DFT results

non-crystalline InGaZnO4, Zn atom (with a share of the trapped electrons; neighbours O at 1.94, 1.99 and 1.99 Å; nearest metal In at 2.58 Å; 2.2 Å from the defect) at an O vacancy with one H 2.7 Å away (charge -1; as H on metal; the missing O was bonded to 1 In and 3 Zn; the metals nearest to the vacant site are In at 1.4 Å, Zn at 2.2 Å, Zn at 2.4 Å, Zn at 3.0 Å and In at 3.2 Å) by HSE06 on r²SCAN geometries (remark: such values missed their lab check; a learned potential made the glass; metals trap two of the electrons, and in HSE06 such forms are almost never as stable as charge +1; includes a lasting rearrangement of the glass) → C_Q(⁶⁷Zn) 11.5 MHz, quadrupolar asymmetry 0.40
amorphous mixed oxide of indium, gallium and zinc in the atomic proportions 1:3:6, Zn atom (bonded to 4 O; to 5 O without the defect; 2.58 Å from the defect) at an O vacancy holding one H (charge +1; as H on metal; the missing O was bonded to 1 Ga and 3 Zn; nearest metals Ga at 1.7 Å, Zn at 2.0 Å, Zn at 2.1 Å, Zn at 2.6 Å and Zn at 3.4 Å) by r²SCAN (remark: such values missed their lab check; a learned potential made the glass) → C_Q(⁶⁷Zn) 13.5 MHz, quadrupolar asymmetry 0.13
a-In-Zn-O (cation ratio In:Zn = 1:2), Zn atom (bonded to 5 O; 3.86 Å from the defect) at interstitial H (charge -1; as H on metal; nearest metals Zn at 1.6 Å, In at 1.9 Å, Zn at 2.1 Å, Zn at 2.6 Å and Zn at 3.2 Å) by r²SCAN (remark: such values missed their lab check; a learned potential made the glass; usually not the lowest form at this charge) → C_Q(⁶⁷Zn) -29.2 MHz, quadrupolar asymmetry 0.21
a-Ga-Zn-O (cation ratio Ga:Zn = 1:5), Zn atom (bonded to 4 O; 3.39 Å from the defect) at interstitial H (charge -1; as a hydroxyl; nearest metals Zn at 2.4 Å, Zn at 2.5 Å, Zn at 2.5 Å, Zn at 2.8 Å and Zn at 3.1 Å) by r²SCAN (remark: such values missed their lab check; a learned potential made the glass; it may ionize in a larger cell; metals trap two of the electrons, and in HSE06 such forms are almost never as stable as charge +1) → C_Q(⁶⁷Zn) -17.3 MHz, quadrupolar asymmetry 0.78
amorphous mixed oxide of indium, gallium and zinc in the atomic proportions 5:1:3, Zn atom (bonded to 4 O; 3.93 Å from the defect) at an O vacancy with one H 2.4 Å away (charge -1; as H on metal; the missing O was bonded to 2 In, 1 Ga and 1 Zn; the metals nearest to the vacant site are In at 1.5 Å, In at 1.8 Å, Zn at 2.6 Å, Ga at 2.9 Å and Zn at 3.7 Å) by HSE06 on r²SCAN geometries (remark: such values missed their lab check; a learned potential made the glass; it may ionize in a larger cell; metals trap two of the electrons, and in HSE06 such forms are almost never as stable as charge +1) → C_Q(⁶⁷Zn) -19.0 MHz
a-In-Zn-O (cation ratio In:Zn = 1:5), Zn atom (bonded to 4 O; 3.71 Å from the defect) at an O vacancy holding one H (charge +1; as H on metal; the missing O was bonded to 2 In and 2 Zn; nearest metals Zn at 1.9 Å, In at 2.2 Å, In at 2.4 Å, Zn at 2.7 Å and Zn at 3.6 Å) by HSE06 on r²SCAN geometries (remark: such values missed their lab check; a learned potential made the glass) → C_Q(⁶⁷Zn) -23.8 MHz
a-In-Zn-O (cation ratio In:Zn = 2:1), Zn atom (bonded to 4 O at 1.97 to 2.04 Å), defect-free, quenched sample 8 by r²SCAN (remark: such values missed their lab check; a learned potential made the glass) → C_Q(⁶⁷Zn) 30.9 MHz, quadrupolar asymmetry 0.03
a-Ga-Zn-O (cation ratio Ga:Zn = 1:2), Zn atom (bonded to 5 O; to 4 O without the defect; 2.41 Å from the defect) at an O vacancy holding two H (charge +2; as one H on metal and a hydroxyl; the missing O was bonded to 4 Zn; nearest metals Zn at 1.8 Å, Zn at 1.9 Å, Zn at 2.1 Å, Zn at 2.4 Å and Zn at 3.4 Å) by LAK on r²SCAN geometries (remark: such values missed their lab check; a learned potential made the glass) → C_Q(⁶⁷Zn) -15.6 MHz